According to LDA, an SnS-type monolayer of SnTe (at -2% strain along the armchair axis with the other axis held, in a form that is relaxed from a start with the two planes slid opposite ways, and the metals close together between the chalcogens, on the polar form's lattice) (remark: not checked against measurements; the gap closes, so it's sensitive to the k-mesh; it has no polar well) has an energy relative to the polar form of 271.62 meV per 4-atom cell.